Calculated properties

When a rearranged model of OH-containing a-SiO2 with HCl adsorbed at an areal density of 1.4 nm⁻² (simulation cell with a 1.45 nm² cross-section parallel to the surface) is calculated with r2SCAN+rVV10 (remark: a rebuilt layer, which a real surface needn't reach; one patch of a glass that a learned potential made), the Ev of the slab's upper half relative to E_vac is -8.54 eV and the CBM of the slab's upper half vs. vacuum is -2.21 eV.
We ran ωB97M-V/SMD//B3LYP-D4 on the third transition state in the aqueous oxidation of the Ga-As bond of Ga(OH)2(H2O)-AsH2 (a cluster model of GaAs) by Br2 (3 further explicit waters, etchant at 1 mol/L, multistep oxidation; at this point: Ga-Br forms, Ga-As breaks and As-Br breaks) and found that its Wiberg index of the scissile Ga–As bond to the leaving group is 0.49, its central Ga atomic charge (IAO) is 1.11 e, its net atomic charge of the leaving As from IAO population analysis is 0.47 e and its Wiberg bond index (WBI) for the incipient Ga–Br bond is 0.48.
When the F–Si complex (F_O–Si_Hf) in o-HfO2 (space group Pca2_1, No. 29) (lowest-energy configuration for each charge state) is calculated with DFT (r2SCAN) (remark: its two charges lie on unlike sites or axes; not checked against measurements), the transition level (+/−) above Ev is 4.23 eV, the pressure coefficient of ε(+1/-1) − EV is 15 meV/GPa and the d(EC − ET)/dp, +1/-1 level is -4 meV/GPa.
We ran ωB97M-V/SMD//B3LYP-D4 on the aqueous cleavage of the Si-C bond of Si(OH)3-C≡CH (a cluster model of a low-k film, as made or after a plasma) by water (3 further explicit waters, in pure water, an alternative to the lowest path found, associative path) (remark: this method missed its lab check) and found that its ΔG‡(25 °C, largest rise from reactants or any earlier minimum) is 103.5 kJ mol⁻¹.
When the ligand transfer F* + AlH(CH3)2 → H* + AlF(CH3)2, which hands H to a top Zr atom (originally bonded to 6 F) on β-ZrF4(100) (1.54 nm² cell) is calculated with rev-vdW-DF2//r2SCAN+rVV10 (remark: not checked against measurements), the reactant adsorption energy before reaction (negative means binding) is -1.49 eV, the overall reaction energy, separated reactants to separated products is 0.55 eV, the reaction energy to the adsorbed products, referenced to the separated reactants, excluding desorption is -1.20 eV and the desorption energy of the volatile product is 1.75 eV.
When an O atom (neighbours Zn at 2.03 Å (which has 4 O), In at 2.14 Å (5 O), In at 2.16 Å (5 O), In at 2.20 Å (6 O)) in a-InGaZnO4 (cooling rate 3 K/ps) (non-defective cell, melt-quench realization 2, spectrum broadened by 1 eV, photon energies calibrated using the experimental ZnO peak) is calculated with r2SCAN with a full core hole (remark: not checked against measurements; a learned potential made the glass), the peak absorption cross section at the oxygen K edge (1st peak out of 3) is 1.07 Mb, the O K-edge XAS peak cross-section (peak 2 of 3) is 0.80 Mb and the O K-edge XANES peak cross-section (peak 3 of 3) is 0.37 Mb.
We ran RPBE ΔSCF on r2SCAN+rVV10 geometries on a C atom (in C4H4S; bonded to H and 2 C, and to Mo of the surface; C-C 1.43 to 1.44 Å, C-surface Mo 2.25 Å) of reacted thiophene (rearranged) on clean Mo(110) surface (adsorbed at an areal density of 0.89/nm²) (remark: its lab check passed, but had no case like this; other products may be lower) and found that its C 1s core-level binding energy relative to EF (calibrated against one experimental peak) is 284.27 eV.
We ran ωB97M-V//ωB97X-D3(BJ) on gaseous ZrCpBr2⁻ (anion of: dibromo(cyclopentadienyl)zirconium) (remark: a ground state's spin is unsure) and found that its lowest-energy spin multiplicity is 3.
When the gas-phase reaction Ga(NEt2) → Ga + NEt2 is calculated with PBE0-D3(BJ) (remark: not checked against measurements), the BDE at 298 K is 290.8 kJ mol⁻¹ and the reaction entropy at a temperature of 298 K and a pressure of 1 bar is 136 J/(mol K).
When a free pair of neutral indium and thallium atoms (lowest state found, E(AB) − E(A) − E(B)) is calculated with scalar-relativistic LDA (remark: not checked against measurements; lacks spin-orbit coupling, which matters here), the two-body interaction energy at 1.2 Å separation is 141.3 eV, the two-body interaction energy at 1.3 Å separation is 91.39 eV, the two-body interaction energy at 1.4 Å separation is 58.83 eV, the two-body interaction energy at 1.5 Å separation is 37.80 eV, the two-body interaction energy at 1.6 Å separation is 24.13 eV and the two-body interaction energy at 1.8 Å separation is 9.278 eV.
When AsOBr⁺ formation from gas-phase AsO2Br (e⁻ + AsO2Br → AsOBr⁺ + O + 2e⁻) is calculated with CCSD(T)//ωB97X-D3(BJ) (remark: not checked against measurements), the thermodynamic threshold energy at 0 K is 13.52 eV.
We ran RPBE//rev-vdW-DF2 on SiCl2CH3* dissociation to CH3* + SiCl2* on CoSi2(111)-Si (remark: not checked against measurements) and found that its reaction energy E_rxn, non-interacting separate adsorbates is 0.09 eV.
We ran DFT (r2SCAN) on the N–Zn complex (N_Si–Zn_Si) in diamond cubic Si (space group Fd-3m, No. 227) (charge -1, C3v symmetry, local vibrational mode: the only one, 2-fold degenerate) and found that its kinetic energy distribution (KED) fraction for the N atom in the defect is 0.78, its fraction of the mode's kinetic energy on a Si atom 1.86 Å from the defect's N atom (largest fraction among 3 such atoms) is 0.07, its fraction of the mode's kinetic energy on a Si atom 1.86 Å from the defect's N atom (2nd largest fraction among 3 such atoms) is 0.07 and its mode KE fraction on one Si at 1.86 Å from defect N (3rd highest of 3 values) is 0.07.
We ran HSE06+D3(BJ) on a Se vacancy with added N near the interface of amorphous HfO2 on monolayer WSe2 (1.6 Å into the monolayer WSe2 from interface 1) (remark: one site in one model) and found that its net spin moment of the cell at charge -1 is 0.00 μB, its distance from the N atom to its nearest bonded neighbor, W, in the -1 charge state is 2.013 Å and its q_IAO(N), charge state -1 is -0.77 e.
We ran HSE06 on r2SCAN geometries on an H atom (of a hydroxyl; nearest O at 1.040 and 1.45 Å; its O has Zn at 1.96 Å (which has 4 O), Zn at 2.03 Å (5 O), In at 2.25 Å (5 O)) at an O vacancy holding two H (charge +2; as one H on metal and a hydroxyl; the missing O was bonded to 1 In and 3 Zn; nearest metals Zn at 1.8 Å, In at 2.0 Å, Zn at 2.4 Å, Zn at 2.4 Å and In at 3.6 Å) in amorphous In-Ga-Zn-O (In:Ga:Zn = 5:1:6) (remark: such values missed their lab check, which had only other elements; a learned potential made the glass; includes a lasting rearrangement of the glass) and found that its nuclear quadrupole coupling constant C_Q of ²H is 0.112 MHz and its quadrupolar asymmetry is 0.08.
When the reaction Si-H + HF → Si-F + H2 of one molecule with one Si-H bond in amorphous silicon nitride with excess silicon and 13 at.% incorporated H (SiN:H, simulated as Si52N56H16) (lowest of all such bonds tested) is calculated with rev-vdW-DF2 on r2SCAN+rVV10 geometries (remark: barely checked against measurements; the glass is a bond-switching model; probably about 0.2 eV too low, to judge by coupled cluster on molecules), the saddle-point energy (isolated molecule + pristine glass taken as zero) is 0.54 eV.
We ran TASK on r2SCAN+rVV10 geometries on hexagonal 2H-MoSe2 (P63/mmc) with Se sites 2.08% occupied by As (6.7×10²⁰ dopants/cm³) (non-SOC calculation, bulk layered phase, ordered array of charge-neutral dopants, undoped lattice constants from r2SCAN+rVV10) (remark: the same calculation in HSE06 missed its lab check) and found that its c-axis optical mass m*_opt (undoped host, rigid bands, same hole concentration) is 1.22 m_e and its optical effective mass perpendicular to the c axis of the undoped host in the rigid-band approximation at the same hole concentration is 0.854 m_e.
We ran ωB97M-V without VV10//ωB97X-D3(BJ) on gaseous GaMe(OSiMe3) (name: methyl(trimethylsiloxo)gallium) (remark: not checked against measurements) and found that its mean electronic polarisability at zero frequency is 17.2 Å^3.
When a free pair of neutral boron and lanthanum atoms (unrestricted formalism, lowest electronic state obtained) is calculated with scalar-relativistic r2SCAN (remark: spin-contaminated, so the true ground state's may differ), the excess of α over β electrons at an interatomic distance of 0.2 Å is 0.00 and the excess of α over β electrons at an interatomic distance of 0.5 Å is 0.00.
When the etch step *InCl2 + Cl2(g) → *InCl2-Cl + Cl (on 1 As and 1 In) (Cl2 splitting its Cl-Cl bond; once the site has reacted with 2 Cl2) on pristine In0.5Ga0.5As(110) surface (simulation cell with a 1.46 nm² cross-section parallel to the surface) is calculated with RPBE//r2SCAN+rVV10 (remark: not checked against measurements; the alloy is an ordered stand-in), the relative energy of the most energetically favourable product found for the same dissociation (separated reactants taken as zero, bonding possibly unlike that in the equation) is -1.83 eV.
When a C atom (in C6H14NSi; bonded to 3 H and C; one of 4 alike) of reacted SiH3(NiPr2) (split into C6H14NSi (on Ir) and 3 × H (on Ir)) on clean Ir(111) surface (adsorbed at an areal density of 0.98/nm²) is calculated with r2SCAN on r2SCAN+rVV10 geometries (remark: other products may be lower), the Bader charge on C in the ground state is -0.04 e and the peak-to-peak variation of the initial-state carbon 1s shift among like atoms is 0.16 eV.
We ran r2SCAN+rVV10 on AlCl3 adsorbed on TiN(111), with a full layer of O in the places of the next N (coverage 1.08 per nm², intact) (remark: an idealized termination; a bond of the surface opens) and found that its surface distortion energy is 2.07 eV, its adsorbate distortion energy is 1.52 eV, its interaction energy (E_int) of the distorted fragments, adsorbate and surface is -5.14 eV, its ΔEc,nl on adsorption (nonlocal dispersion term) is -0.32 eV, its ΔZPE of adsorption is 0.03 eV and its maximum harmonic frequency of the adsorbate is 680 cm⁻¹.
When a free pair of neutral beryllium and lanthanum atoms (vs. Ecm, classical scattering on the repulsive part of V(r), lowest state found) is calculated with scalar-relativistic ωB97M-V (remark: not checked against measurements), the momentum transfer cross-section σmt at a collision energy of 100 eV is 2.73 Å², the momentum transfer cross-section σmt at a collision energy of 300 eV is 1.44 Å², the momentum transfer cross-section σmt at a collision energy of 1000 eV is 0.638 Å² and the momentum transfer cross-section σmt at a collision energy of 3000 eV is 0.262 Å².
We ran r2SCAN molecular dynamics on the recoil ejection of OH from the surface of hydroxylated α-Al2O3(0001), with 15.3 bridging OH per nm² (kick along the outward normal to the group OH as a whole, which has 2 O-Al bonds to the surface and whose O lies 0.86 Å below the highest atom, 1.37 nm² cell at 0 K, one trajectory after a recoil of 8.56 eV) (remark: the fragment may still share charge with the slab where its flight was stopped) and found that its local moment μ(OH) (within atomic spheres, t = 49.03 fs) is 0.00 μB and its local moment μ(OH) (within atomic spheres, t = 57.86 fs) is 0.00 μB.
When Ga on Ge's site in diamond-cubic Ge (space group Fd-3m) (charge -1, no free-carrier scattering, 1e20 defects/cm³) is calculated with PBEsol (partly with r2SCAN force constants) + T-matrix and Boltzmann transport (remark: the same calculation in r2SCAN missed its lab check on dopants that give free carriers; the host's gap nearly or wholly closes in this functional), the phonon thermal conductivity kph at 300 K for a Casimir length of 20 nm is 7.02 W/mK, the phonon thermal conductivity kph at 300 K for a Casimir length of 100 nm is 15.0 W/mK and the phonon thermal conductivity kph at 300 K for a Casimir length of 1000 nm is 27.9 W/mK.
When the reaction CH3C(C)(CH3)NH2* → CH3C(CH3)NH2* + C* on Rh(111) is calculated with optB88-vdW//rev-vdW-DF2 (remark: not checked against measurements), the reaction energy E_rxn, non-interacting separate adsorbates is 0.31 eV.
When HCl(ads) + O(ads) → OH(ads) + Cl(ads) on Si-terminated NiSi2(111) is calculated with RPBE//rev-vdW-DF2 (remark: not checked against measurements), the reaction energy E_rxn, non-interacting separate adsorbates is -1.99 eV.
We ran transition-state theory on optB88-vdW//r2SCAN+rVV10 on the reaction HfI4 → HfI3* + I* at a full inhibitor layer of 3-hexyne (bound by hexyne → C6H9* + ½ H2; 2.7 per nm²), less one molecule per cell, on bare Cu(111) (1.48 nm² cell, gas at 10 Pa) (remark: not checked against measurements; the inhibitors move aside, over an unknown barrier; with estimated vibrations) and found that its Arrhenius activation energy referenced to the adsorbed state at 250 °C is 0.10 eV, its log10 k_fwd (k_fwd in s⁻¹, adsorbed reactant) at 250 °C is 12.2, its log10 of the rate constant of the reverse reaction in s⁻¹ at 250 °C is 9.0 and its log10 of the reactive sticking coefficient at 250 °C is 0.0.
When a Mo-on-Al antisite in Al8Mo3 (space group C2/m, No. 12) (the 4i Al position, closest neighbor Al at 2.68 Å, β = 101°) is calculated with PBEsol + defect scattering theory (remark: not checked against measurements; only the initial slope, as a whole at.% may add far less; may not be converged with the cell's size), the average residual resistivity per at.% over crystal directions, dilute limit is 5720 μΩ cm per at.%.
When cyclo[CH(SiI)CHCHCHCH] adsorbed on Ni/Si-terminated NiSi(111) is calculated with rev-vdW-DF2, the d_max(C-C) within the adsorbate is 1.55 Å.
We ran a collision-limit estimate on ωB97M-V//PBE0-D3(BJ) on the gas-phase reaction Sc(nPr)3 → Sc(nPr)2 + nPr (remark: not checked against measurements) and found that its log10 of an upper bound on the high-pressure rate constant in s⁻¹ at 200 °C is -11.5, its log10 of an upper bound on the high-pressure rate constant in s⁻¹ at 300 °C is -6.0 and its log10 of an upper bound on the high-pressure rate constant in s⁻¹ at 400 °C is -2.1.
We ran DLPNO-CCSD(T)/CBS//B3LYP-D4 plus ωB97M-V/SMD solvation on the aqueous cleavage of the Si-O bond of Si(OH)3-OCH3 (a cluster model of deposited SiO2) by water (3 further explicit waters, in pure water, associative path) (remark: this method missed its lab check) and found that its ΔG of the reactant complex vs. separated reactants (25 °C) is 11.4 kJ mol⁻¹, its free energy of the Si–O bond-forming transition state TS1 relative to the isolated reactants at 25 °C is 59.1 kJ mol⁻¹, its Gibbs free energy of the first intermediate (adduct) relative to the separated reactants at 25 °C is 58.9 kJ mol⁻¹, its relative Gibbs energy of TS2 (3 H transfers, 25 °C, separated reactants = 0) is 96.4 kJ mol⁻¹, its G(INT2, adduct) − G(separated reactants) at 25 °C is 55.3 kJ mol⁻¹ and its ΔG(TS3, Si–O cleavage) vs. separated reactants at 25 °C is 58.1 kJ mol⁻¹.